Rb3La2PrTe6 (C2/m) was studied in r2SCAN+rVV10 shifted to the HSE06 gap (remark: 4f levels left out), where its computed onset above band gap equals 0.57 eV, its onset of direct absorption at 10 per μm equals 2.82 eV, its direct absorption at 589 nm equals 0.00 per μm and its efficiency of an ideal solar cell 0.5 μm thick by direct absorption equals 6.7 %.
Within r2SCAN shifted to the HSE06 gap, strontium lanthanum hydride (SrLa₂H₈) (Immm) is found to have a computed onset above band gap of 0.80 eV, an onset of direct absorption at 10 per μm of 3.09 eV, a direct absorption at 589 nm of 0.00 per μm and an efficiency of an ideal solar cell 0.5 μm thick by direct absorption of 3.7 %.
Within r2SCAN+rVV10 shifted to the HSE06 gap, K3LiU3S8 (R-3m) is found to have a computed onset above band gap of 0.05 eV, an onset of direct absorption at 10 per μm of 2.44 eV, a direct absorption at 589 nm of 0.00 per μm and an efficiency of an ideal solar cell 0.5 μm thick by direct absorption of 14.3 %.
cadmium beryllium telluride (CdBeTe₂) (Pmc2₁) was studied in r2SCAN+rVV10 shifted to the HSE06 gap, where its computed onset above band gap equals 0.44 eV, its onset of direct absorption at 10 per μm equals 3.49 eV, its direct absorption at 589 nm equals 0.00 per μm and its efficiency of an ideal solar cell 0.5 μm thick by direct absorption equals 8.5 %.